DFT results

monoclinic InAl2GaAs2Sb2 (space group #6), -0.75% biaxial strain in the (010) plane by GW (G0W0@r²SCAN) -> theoretical minimum direct band gap 0.896 eV
cubic Ba2AlNbO6 (space group #225) by HSE06 -> theoretical minimum direct band gap 4.463 eV
In5Ga2P5As2 (space group R3m), at 1 GPa by DD-RSH-CAM -> theoretical minimum direct band gap 0.961 eV
orthorhombic CsCuS (space group #63), +2.4% uniaxial strain along [010] by Hartree-Fock -> theoretical minimum direct band gap 9.165 eV
tetragonal Si2C (space group #119), on the lattice of Ge2C by HSE03+SOC -> theoretical minimum direct band gap 0.692 eV
Cs3AgBr2 (space group I4/mmm) by PBEsol -> theoretical minimum direct band gap 1.548 eV
trigonal Sc2InGaN4 (space group #156), +1.6% uniaxial strain along [0001], other dimensions held by GW (G0W0@r²SCAN) -> theoretical minimum direct band gap 2.381 eV
rhombohedral Na2LiRhCl6 (space group #146) by HSE06 -> theoretical minimum direct band gap 3.763 eV